compound & symmetry & method & result \\
\hline
As2TeSe2 & P21/c & diffusion Monte Carlo on cohesion (with LDA's fixed nodes, against r²SCAN) & correction by diffusion Monte Carlo to the cohesive energy -0.02 eV per atom \\
CuCdF4 & I4/mcm & r²SCAN+U & formation energy -2.20 eV/atom \\